With PBEsol (partly with r2SCAN force constants) + T-matrix and Boltzmann transport, we obtain for a Ga-for-Al substitution (GaAl) in alpha-aluminium oxide (defect charge -2, Ga in a relaxed off-site position, scattering by free carriers excluded, 1e20 defects per cm³, mean over crystal directions) (remark: the same calculation in r2SCAN missed its lab check on dopants that give free carriers; may not be converged in the phonon mesh) a lattice thermal conductivity at 300 K (with only the defect's mass change) of 31.9 W/(m K). Calculations on wurtzite GaN with Gd on 8.33% of the cation sites (stress-free, one quasi-random Ga44Gd4N48 cell, uniform polarization reversal through the layered hexagonal structure) with DFT-r2SCAN yield a spontaneous polarization (half the charge switched along c) of 126.6 μC/cm². With DFT-HSE06, we obtain for Ir on Ga's site in InGaZnO4 [P2/m] (Ga and Zn ordered in rows, charge +1, spin 1/2, about Cs symmetry) a net spin on all the Ga atoms of 0.02 electrons, a net spin on all the In atoms of 0.00 electrons, a net spin on all the Ir atoms of 0.65 electrons, a net spin on all the O atoms of 0.31 electrons and a net spin on all the Zn atoms of 0.01 electrons. With PBE0-D3(BJ)//ωB97X-D3(BJ), we obtain for dissociative electron capture by gaseous CrO3 to give CrO2 + O⁻ (remark: not checked against measurements; the double hybrid and the other functionals disagree) a thermochemical threshold energy at 0 K of 2.59 eV.